Simulation summary

| formula | case | method | density of states within about 0.2 eV of the Fermi level [states/eV per atom] |
|---|---|---|---|
| ε-Au3In(100) surface | 7.1 Å film | DFT (PBEsol) | 0.476 |